First-principles data

RPBE//rev-vdW-DF2 run on cleavage of fluorine from surface-bound MoF6, with MoF5 and F both staying adsorbed, on Mo3Si(110) terminated by silicon (remark: this method puts whole depositions too far uphill) finished: reaction energy relative to isolated adsorbed species, without coadsorbate interactions = -0.77 eV
r2SCAN+rVV10 run on amorphous MoO3 slab with a surface OH density of 4.1 per nm², modeling the native oxide on molybdenum, reaction O-H* + hexyne → O-(hexyne·H)* (hexyne = 3-hexyne), in-plane cell area 1.46 nm² (remark: not checked against measurements; a structure isn't fully relaxed; one patch of a glass that a learned potential made) finished: reaction energy to the adsorbed products relative to the separated reactants (annealed surface) = -1.80 eV
r2SCAN+rVV10 run on amorphous Si3N4 with 4.3 NH2 and 4.3 NH per nm², reaction N-H* + HfCp(NMe2)3 → N-Hf(C5H5)(NMe2)2* + HNMe2 (HfCp(NMe2)3 = (cyclopentadienyl)tris(dimethylamido)hafnium) at a full inhibitor layer of hexafluoroacetylacetone (enol) (bound by Hhfac + NH2* → C5HO2F6* + NH3; 1.7 per nm²), 1.16 nm² cell (remark: not checked against measurements; a spectator ligand has slipped on or left its metal; its edge-sharing tetrahedra may be unusually reactive; one patch of a glass that a learned potential made; the slab has a lower form) finished: E(adsorbed products) − E(separated reactants) = 1.16 eV
RPBE//rev-vdW-DF2 run on surface step CH3* + O* → CH2* + OH* on the (10-11) face of ruthenium (remark: not checked against measurements) finished: reaction energy relative to isolated adsorbed species, without coadsorbate interactions = 0.37 eV
rev-vdW-DF2 run on elementary step *BH → *B + *H on Co(0001) (remark: not checked against measurements) finished: reaction energy relative to isolated adsorbed species, without coadsorbate interactions = 0.25 eV
RPBE//rev-vdW-DF2 run on surface dissociation step CH3NCH* + * → CH2NCH* + H* on Hf/N-terminated HfN(100) (remark: not checked against measurements; the program warned about an electronic state) finished: reaction energy relative to isolated adsorbed species, without coadsorbate interactions = 0.64 eV
RPBE//r2SCAN+rVV10 run on GaN(0001), with three Cl for every four top Ga atoms, etch step *GaCl2 + HF(g) → *GaCl2-F + H (on 1 N) (HF splitting its H-F bond), 1.05 nm² cell (remark: not checked against measurements; other bonds change too; the polar slab has an unscreened field; the product isn't quite the equation's) finished: reaction energy ΔE_r from the isolated reactants to the product = 1.18 eV
rev-vdW-DF2//r2SCAN+rVV10 run on otherwise clean Si(001)-2×1, with its top layer of Ge, reaction GeH3* → GeH2* + H* (decomposition of an adsorbed fragment; the group's H moves to a surface Ge atom that is three or more bonds from its site, and its Ge atom bonds to a surface Ge atom that is two bonds from its site) at the two atoms of one dimer (Ge-GeH3 and Ge-H), 2.36 nm² cell (remark: not checked against measurements) finished: E_rxn to the product, at the best site located = -0.33 eV
r2SCAN+rVV10//rev-vdW-DF2 run on SiCl3CH2CHCH2* → CH2CHCH2* + SiCl3* on Si-terminated NiSi2(111) (remark: not checked against measurements) finished: reaction energy relative to isolated adsorbed species, without coadsorbate interactions = -0.43 eV
r2SCAN+rVV10//rev-vdW-DF2 run on dissociation of adsorbed cyclo[C(CHCH)CHCHCHCH] into cyclo[C(CCH)CHCHCHCH]* and H* on Al/Co-terminated CoAl(110) (remark: not checked against measurements; the slab's lower magnetic state isn't used) finished: reaction energy relative to isolated adsorbed species, without coadsorbate interactions = -0.56 eV
HSE06-D3(BJ)//r2SCAN+rVV10 run on amorphous SiO2 with 4.1 OH/nm², reaction O-[C5H15N2Si]* + HfCl4 → O-HfCl3* + [C5H15N2Si]Cl at a full inhibitor layer of tris(dimethylamino)(methyl)silane (bound by SiMe(NMe2)3 + H* → SiC5H15N2* + C2H7N; 1.4 per nm²), in-plane cell area 1.45 nm² (remark: not checked against measurements; one patch of a glass that a learned potential made; other bonds change too; the slab has a lower form) finished: E(adsorbed products) − E(separated reactants) = -1.08 eV, ΔE_rxn (separated reactants → separated products) = -0.25 eV
RPBE//rev-vdW-DF2 run on the reaction SiBr2Cl2* → SiBrCl2* + Br* on Si-terminated TiSi(210) (axes b < c < a) (remark: not checked against measurements) finished: reaction energy relative to isolated adsorbed species, without coadsorbate interactions = -1.40 eV
rev-vdW-DF2 run on splitting of surface-bound Mo(NH)(PF3)2 into surface-bound MoN(PF3)2 and one hydrogen adatom on the (001) face of beta-Mo2N terminated by molybdenum and nitrogen (remark: this method puts whole depositions too far uphill) finished: reaction energy relative to isolated adsorbed species, without coadsorbate interactions = 0.25 eV
RPBE//rev-vdW-DF2 run on reaction Al(CH3CH(CH2)CH3)3Cl* + Cu* → Al(CH3CH(CH2)CH3)2Cl* + Cu(CH3CH(CH2)CH3)* on Al-terminated θ-CuAl2(001) (remark: this method puts whole depositions too far uphill; the surface itself rearranges) finished: reaction energy relative to isolated adsorbed species, without coadsorbate interactions = -0.51 eV
rev-vdW-DF2 run on reaction SiH2Cl* → SiHCl* + H* on Si-terminated ZrSi2(021) (axes c < a < b) (remark: not checked against measurements) finished: reaction energy relative to isolated adsorbed species, without coadsorbate interactions = -0.28 eV
rev-vdW-DF2 run on MoCl4* + SiH3* → MoCl3* + SiH3Cl* on Mo(111) (remark: this method puts whole depositions too far uphill) finished: reaction energy relative to isolated adsorbed species, without coadsorbate interactions = -0.07 eV